Compound	Functional	Remark	Reaction energy with each species adsorbed separately [eV]
ligand-dissociation step Ru(CH3C(CH2)C(CH2)CH2)* ⟶ Ru* + CH3C(CH2)C(CH2)CH2* at the Ru(10-15) surface	r2SCAN+rVV10//rev-vdW-DF2	this method puts whole depositions too far uphill	0.20